Calculated properties

gaseous GeFBr3, name: tribromofluorogermane by ωB97M-V//ωB97X-D3(BJ) -> vertical IP 11.18 eV
gas-phase reaction InCl2(OEt) → InCl(OEt) + Cl by a collision-limit estimate on CCSD(T)//PBE0-D3(BJ) (remark: not checked against measurements) -> log10 of the upper limit to the high-pressure-limit rate constant (s⁻¹) at 200 °C -22.7, log10 of the upper limit to the high-pressure-limit rate constant (s⁻¹) at 300 °C -15.8, log10 of the upper limit to the high-pressure-limit rate constant (s⁻¹) at 400 °C -10.9
cyclo[C(CH2CH3)CH2CH2CH2CHCH]_ads → cyclo[C(CH2CH3)CH2CH2CHCHCH]_ads + H_ads at the molybdenum (111) surface by harmonic transition-state theory on rev-vdW-DF2 (remark: this method missed its lab check on barriers) -> decadic logarithm of the forward rate coefficient in s⁻¹ at 200 °C 11.6, decadic logarithm of the forward rate coefficient in s⁻¹ at 300 °C 11.8, decadic logarithm of the forward rate coefficient in s⁻¹ at 400 °C 12.0, log10 of the site-normalized backward rate constant in s⁻¹ at unit coverages, 300 °C 6.3
a-InGaZnO (In:Ga:Zn = 3:2:1), Ga atom (neighbours O at 1.84, 1.85, 1.89 and 1.97 Å; nearest metal In at 3.15 Å; 7.52 Å from the defect) at an O vacancy (charge +1; the missing O was bonded to 1 In, 1 Ga and 1 Zn; nearest metals Zn at 2.1 Å, In at 2.4 Å, Ga at 2.4 Å, Ga at 2.6 Å and Zn at 3.2 Å) by LAK on r2SCAN geometries (remark: a learned potential made the glass; this form is never the stable one in HSE06) -> atomic s spin population ρs in the PAW sphere 0.003 electrons, p spin population ρp inside the atom's PAW sphere 0.005 electrons, local d spin magnetization in the PAW sphere 0.001 electrons
the reaction CCCCC* → CCC* + C2* on Co/Si-terminated CoSi(100) by optB88-vdW//rev-vdW-DF2 (remark: not checked against measurements) -> energy change of the surface reaction, each species adsorbed on its own -0.02 eV
aluminium oxide in R-3c, corundum lattice, sheared along [1-100] on the (0001) plane, remaining stresses kept at zero by DFT (r2SCAN) -> length of the most stretched Al–O bond at 17.5% shear strain 2.324 Å, length of the most stretched Al–O bond at 19.2% shear strain 2.393 Å, length of the most stretched Al–O bond at 21% shear strain 2.468 Å
gas-phase ligand-exchange reaction ScBr3 + Si2H6 → ScHBr2 + SiH3SiH2Br by PW6B95-D3(BJ)//ωB97X-D3(BJ) (remark: not checked against measurements) -> H(products) − H(reactants) at 298 K 139.0 kJ mol⁻¹
Cu3Pd in Pm-3m, 1/6[11-2](111) slip, slip between atomic layers separated by 2.12 Å by RPBE on r2SCAN geometries (remark: not checked against measurements) -> unstable stacking energy, atoms relaxed only perpendicular to the fault plane 157 mJ/m², GSFE at full slip (normal relaxation only) 102 mJ/m²
aluminum-doped Hf0.5Zr0.5O2 in the polar Pca2_1 phase, Al on 6.25% of cation sites with compensating V_O on 1.56% of O sites, (001)-oriented film, ε = -1% (biaxial), one Hf15Zr15Al2O63 special quasirandom structure, monodomain, x1 along the long cell axis, x3 along P referenced to fluorite by DFT-PBEsol (remark: not checked against measurements) -> piezoelectric modulus d33,f of a laterally clamped film along the surface normal -2.34 pm/V
gas-phase dissociation Hf(iPr)Cl3⁺ → HfCl3⁺ + iPr by ωB97M-V//ωB97X-D3(BJ) (remark: not checked against measurements) -> dissociation energy D_0 2.24 eV
ZrO2 in the tetragonal P42/nmc phase with 6.25% indium and 6.25% niobium substitution on the cation sublattice, unstressed, disorder represented by a single Zr28In2Nb2O64 quasirandom cell by r2SCAN+rVV10 (remark: this method missed its lab check) -> relative energy (polar Pca2_1 phase = 0) 27.4 meV per formula unit
polar orthorhombic (Pca21) ZrO2 with Fe on 6.25% of the cation sites and compensating vacancies on 1.56% of the O sites, stress-free, one quasi-random Zr30Fe2O63 cell, uniform polarization reversal with the polar and spacer layers swapping roles by DFT-PBEsol (remark: not checked against measurements) -> switching barrier Eb 36.7 meV per formula unit, energy of the switched state referenced to the as-built state, dopants staying on the same sites 17.8 meV per formula unit, ferroelectric polarization Ps along c, half of the total reversal 2P_s 48.6 μC/cm2
ZrCl4 on hydroxylated bixbyite Y2O3(111) with 3.1 bridging OH per nm², non-dissociative adsorption, θ = 0.52 nm⁻² by ωB97M-V//r2SCAN+rVV10 (remark: not checked against measurements; at best metastable, as a reacted form is lower in r2SCAN+rVV10; a bond of the surface opens) -> Ead (negative values indicate attraction to the surface) -3.71 eV
amorphous indium silicon zinc oxide with In:Si:Zn = 3:1:2 by DFT (r2SCAN) (remark: a learned potential made the glass; not checked against measurements) -> P(CN = 2) for O 3 %, P(CN = 3) for O 50 %, P(CN = 4) for O 47 %, P(CN = 5) for O 1 %
dissociative electron attachment to gas-phase AlH(NCO) yielding H⁻ and Al(NCO) by B2GP-PLYP-D3(BJ)//ωB97X-D3(BJ) (remark: not checked against measurements) -> minimum energy thermochemically required for the reaction at 0 K 1.04 eV
Pt(111) with its terrace covered by 0.9 F per nm², etch step *PtF2 + *F → PtF3(g) (the Pt is an adatom, and takes F from the terrace), surface area of 1.07 nm² per cell by r2SCAN+rVV10 (remark: its electronic state is in doubt; the open-shell product is less sure) -> zero-point energy correction to the reaction energy, products separated -0.02 eV
zinc monoxide, (Li_Zn + V_Zn) complex, charge -2, spin 1/2, about C1 symmetry, nucleus: Zn with 4 O at 1.95 to 1.97 Å, 1.97 Å from the atom with the most spin by r2SCAN on HSE06 geometries -> eQV_zz/h (⁶⁷Zn) 11.5 MHz, Voronoi spin population of the atom 0.010 electrons
aq. reaction producing H2O + Si(SiH3)3(OSiH2OH) from H2O2 + Si(SiH3)3(SiH2OH), pure water as a continuum only, non-dissociated solutes at 1 mol/L by PBE0-D3(BJ)/SMD//B3LYP-D4 (remark: checked against only a few measurements) -> change in Gibbs energy on reaction at 25 °C -472.3 kJ mol⁻¹
bare W(110) slab, HfCl4 adsorbed on a full inhibitor layer of methanesulfonic acid (bound by MeSO3H → CH3SO3* + ½ H2; 6.1 per nm²), less one molecule per cell,, cell footprint 1.48 nm², gas pressure set to 10 Pa by transition-state theory on rev-vdW-DF2//r2SCAN+rVV10 (remark: not checked against measurements; with estimated vibrations) -> common logarithm of the fraction of sites occupied by the intact molecule at equilibrium at 250 °C, disregarding reactions -4.3
amorphous In-Ga oxide (In:Ga = 3:1), H atom (of a hydroxyl; nearest O at 0.966 and 2.40 Å; its O has Ga at 2.03 Å (which has 6 O), In at 2.29 Å (6 O), In at 2.32 Å (4 O)) at interstitial H (charge -1; as a hydroxyl; nearest metals In at 2.6 Å, Ga at 2.6 Å, In at 2.8 Å, In at 2.8 Å and In at 3.1 Å) by LAK on r2SCAN geometries (remark: such values missed their lab check, which had only other elements; a learned potential made the glass; it may ionize in a larger cell; metals trap two of the electrons, and in HSE06 such forms are almost never as stable as charge +1; includes a lasting rearrangement of the glass) -> ²H C_Q 0.301 MHz, electric field gradient asymmetry parameter 0.01
YRu2Si2 in I4/mmm by r2SCAN + Boltzmann transport (remark: this method missed its lab check) -> phonon-limited electron mean free path at 295 K along the a axis, calculated as ρλ divided by the phonon-limited resistivity 8.78 nm, phonon-limited electron mean free path at 295 K along the c axis, calculated as ρλ divided by the phonon-limited resistivity 9.00 nm, current-weighted average electronic mean free path in the a direction at 295 K 9.24 nm, current-weighted electron MFP along c at 295 K 9.47 nm
gas-phase reaction Si(CH3)2(N(CH3)2)2 + cyclo[NHSiH2NHSiH2] → Si(CH3)2(N(CH3)2)(NHSiH2NHSiH2N(CH3)2), second reactant: a molecular model of a silazane ring of two Si; surface modeled: silicon nitride by transition-state theory with Eckart tunneling on ωB97M-V//ωB97X-D3(BJ) (remark: not checked against measurements; a structure keeps a stray imaginary mode) -> common logarithm of the limiting high-pressure reaction probability per collision at 100 °C -14.1, common logarithm of the limiting high-pressure reaction probability per collision at 200 °C -12.8, common logarithm of the limiting high-pressure reaction probability per collision at 300 °C -11.9, common logarithm of the limiting high-pressure reaction probability per collision at 400 °C -11.2
hafnium(IV) silicate in I4_1/amd, (N_O + V_O) complex, charge 0, spin 1/2, about Cs symmetry, nucleus: Hf with 6 O at 2.05 to 2.26 Å and 1 N at 2.11 Å, 3.05 Å from the atom with the most spin by PBEsol on HSE06 geometries (remark: this charge is never the stable one; the isotropic part lacks core polarization) -> Hf-177 isotropic HFCC -9.88 MHz, axial hyperfine constant b of hafnium-177 with A∥ = a + 2b 1.60 MHz
the reaction Ni(Cp)* + H* → Ni* + CpH* on Si-terminated NiSi2(111) by r2SCAN+rVV10//rev-vdW-DF2 (remark: the same calculation in rev-vdW-DF2 missed its lab check; the saddle is only one stage's, and another may be higher; DFT didn't follow the whole path) -> reaction barrier referenced to the separately adsorbed reactants 1.55 eV